First-principles data

B1 PbS, (110) slab, 6.4 Å thin film; PBE; mean nearest-neighbour distance 2.919 Å; film thickness t from the outermost nuclear positions 4.011 Å; minimum nearest-neighbour distance 2.919 Å
Zr₂InC MAX phase in P6₃/mmc, (10-10) slab, 5.8 Å thin film; PBEsol; mean nearest-neighbour distance 2.429 Å; film thickness t from the outermost nuclear positions 6.330 Å; minimum nearest-neighbour distance 2.193 Å
CoPt in C2/m, (001) slab, 17.7 Å thin film; PBEsol; mean nearest-neighbour distance 2.541 Å; film thickness t from the outermost nuclear positions 16.20 Å; minimum nearest-neighbour distance 2.509 Å
HfSnO₄ in Cmmm, (010) slab, 13.8 Å thin film; PBE; mean nearest-neighbour distance 2.034 Å; film thickness t from the outermost nuclear positions 13.28 Å; minimum nearest-neighbour distance 1.969 Å
ordered In₀.₈Al₀.₂P₀.₄As₀.₆ in I-4m2, (100) slab, 4.2 Å thin film; PBEsol; mean nearest-neighbour distance 2.484 Å; film thickness t from the outermost nuclear positions 3.136 Å; minimum nearest-neighbour distance 2.399 Å
ordered PbS₀.₅Se₀.₅ in R-3m, (11-20) slab, 6.5 Å thin film; r2SCAN; mean nearest-neighbour distance 2.884 Å; film thickness t from the outermost nuclear positions 4.284 Å; minimum nearest-neighbour distance 2.823 Å
ordered PbSe₀.₈Te₀.₂ in R-3m, (11-20) slab, 6.5 Å thin film; PBEsol; mean nearest-neighbour distance 2.895 Å; film thickness t from the outermost nuclear positions 4.570 Å; minimum nearest-neighbour distance 2.798 Å
Co₂NiSi₆ in Immm, (100) slab, 7.6 Å thin film; PBE; mean nearest-neighbour distance 2.320 Å; film thickness t from the outermost nuclear positions 5.859 Å; minimum nearest-neighbour distance 2.289 Å
matlockite PbFCl in P4/nmm, (100) slab, 6.0 Å thin film; LDA; mean nearest-neighbour distance 2.560 Å; film thickness t from the outermost nuclear positions 4.083 Å; minimum nearest-neighbour distance 2.300 Å
Sr₂Pt₂Cd in Immm, (100) slab, 4.5 Å thin film; PBEsol; mean nearest-neighbour distance 2.793 Å; film thickness t from the outermost nuclear positions 3.516 Å; minimum nearest-neighbour distance 2.628 Å
t-ZrO₂, (100) slab, 3.6 Å thin film; PBEsol; mean nearest-neighbour distance 1.985 Å; film thickness t from the outermost nuclear positions 1.889 Å; minimum nearest-neighbour distance 1.985 Å
CdPdO₂ in Pmna, (110) slab, 5.3 Å thin film; PBE; mean nearest-neighbour distance 2.035 Å; film thickness t from the outermost nuclear positions 3.649 Å; minimum nearest-neighbour distance 1.985 Å
K4BePAs in R3m, (11-20) surface, 11.3 Å film; PBE; mean nearest-neighbour distance 2.697 Å; film thickness t from the outermost nuclear positions 8.745 Å; minimum nearest-neighbour distance 1.991 Å
antifluorite Li₂Se in Fm-3m, (110) slab, 12.8 Å thin film; r2SCAN; mean nearest-neighbour distance 2.543 Å; film thickness t from the outermost nuclear positions 10.52 Å
Cd₃SSe₂ in P-3m1, (10-10) slab, 6.8 Å thin film; PBEsol; mean nearest-neighbour distance 2.532 Å; film thickness t from the outermost nuclear positions 5.589 Å; minimum nearest-neighbour distance 2.436 Å
CsBrF6 in R-3, (11-20) surface, 4.0 Å film; PBEsol; mean nearest-neighbour distance 2.028 Å; film thickness t from the outermost nuclear positions 2.684 Å; minimum nearest-neighbour distance 1.882 Å
W₂MoS₃Se₃ in Cm, isolated sheet, 2-layer stack; PBE+D3(BJ); mean nearest-neighbour distance 2.445 Å; vertical height h between the lowest and highest atoms 9.708 Å; mean layer spacing 6.267 Å
half-Heusler ScPdSb in F-43m, (110) surface, 4.4 Å film; PBEsol; mean nearest-neighbour distance 2.577 Å; film thickness t from the outermost nuclear positions 2.451 Å; minimum nearest-neighbour distance 2.499 Å
Cu₂GeSe₃ in Cc, (010) slab, 5.9 Å thin film; PBEsol; mean nearest-neighbour distance 2.377 Å; film thickness t from the outermost nuclear positions 4.415 Å; minimum nearest-neighbour distance 2.361 Å
InGaSb2 in P3m1, (11-20) surface, 8.9 Å film; PBEsol; mean nearest-neighbour distance 2.682 Å; film thickness t from the outermost nuclear positions 7.545 Å; minimum nearest-neighbour distance 2.616 Å
B3 AlSb, (110) slab, 4.4 Å thin film; PBE; mean nearest-neighbour distance 2.642 Å; film thickness t from the outermost nuclear positions 2.766 Å; minimum nearest-neighbour distance 2.642 Å
VMoN₂ in P6₃/mmc, (10-10) slab, 7.3 Å thin film; PBE; mean nearest-neighbour distance 2.047 Å; film thickness t from the outermost nuclear positions 6.231 Å; minimum nearest-neighbour distance 1.989 Å
ordered In₀.₅Al₀.₅Sb in R3m, (11-20) slab, 4.4 Å thin film; LDA; mean nearest-neighbour distance 2.653 Å; film thickness t from the outermost nuclear positions 2.989 Å; minimum nearest-neighbour distance 2.608 Å
VAl in P4/mmm, (110) slab, 7.6 Å thin film; PBE; mean nearest-neighbour distance 2.613 Å; film thickness t from the outermost nuclear positions 5.803 Å; minimum nearest-neighbour distance 2.554 Å
ordered Cd₀.₅Zn₀.₅O in P3m1, (11-20) slab, 6.8 Å thin film; PBEsol; mean nearest-neighbour distance 1.965 Å; film thickness t from the outermost nuclear positions 5.429 Å; minimum nearest-neighbour distance 1.864 Å
ordered Ga₀.₂Al₀.₈P in I-4m2, (100) slab, 5.8 Å thin film; PBE; mean nearest-neighbour distance 2.355 Å; film thickness t from the outermost nuclear positions 4.313 Å; minimum nearest-neighbour distance 2.332 Å
Ni2GeSi in Pmc21, (010) surface, 5.7 Å film; PBE; mean nearest-neighbour distance 2.286 Å; film thickness t from the outermost nuclear positions 4.290 Å; minimum nearest-neighbour distance 2.238 Å
FePt2Ni in P4/mmm, (110) surface, 5.8 Å film; PBE; mean nearest-neighbour distance 2.626 Å; film thickness t from the outermost nuclear positions 3.769 Å; minimum nearest-neighbour distance 2.608 Å
NbWMoS₆ in Cm, isolated sheet, 1L; PBE+D3(BJ); mean nearest-neighbour distance 2.412 Å; vertical height h between the lowest and highest atoms 3.140 Å; cell parameter a 3.223 Å; lattice constant b 16.74 Å
Zn₃S₂Se in Imm2, (100) slab, 7.7 Å thin film; PBEsol; mean nearest-neighbour distance 2.291 Å; film thickness t from the outermost nuclear positions 6.334 Å; minimum nearest-neighbour distance 2.251 Å
pyrite-type PdSe₂, (010) slab, 9.4 Å thin film; PBEsol; mean nearest-neighbour distance 2.451 Å; film thickness t from the outermost nuclear positions 7.707 Å; minimum nearest-neighbour distance 2.387 Å
BaSnS₂ in P2₁/c, (010) slab, 11.9 Å thin film; LDA; mean nearest-neighbour distance 2.661 Å; film thickness t from the outermost nuclear positions 9.041 Å; minimum nearest-neighbour distance 2.495 Å